| formula | symmetry | theory | result |
|---|---|---|---|
| LaIrIn2 | Cmcm | DFT (r2SCAN) | In 5s orbital occupancy per atom 1.1; mean energy of the filled indium 5s states measured from the Fermi level -6.14 eV; In 5p orbital occupancy per atom 2.0; mean energy of the filled indium 5p states measured from the Fermi level -3.02 eV |
| lithium copper rhodium oxide Li₂CuRhO₄ | P2/m | r2SCAN+U | spin polarization ratio at the Fermi level 100 % |
| strontium iron indium oxide Sr₄Fe₃InO₁₂ | Im3̄m | r2SCAN+U | Fe–O nearest-neighbor distance 1.83 Å; In–O nearest-neighbor distance 2.08 Å; Sr–O nearest-neighbor distance 2.76 Å |
| calcium copper rhodium oxide Ca₅Cu₂Rh₂O₁₂ | P1 | r2SCAN+U | Cu 3d orbital occupancy per atom 9.2; barycentre of the filled part of the Cu 3d band referenced to the valence band edge E_v -3.84 eV; Rh 4d orbital occupancy per atom 6.7; barycentre of the filled part of the Rh 4d band referenced to the valence band edge E_v -4.26 eV; O 2p orbital occupancy per atom 5.1; barycentre of the filled part of the O 2p band referenced to the valence band edge E_v -2.79 eV |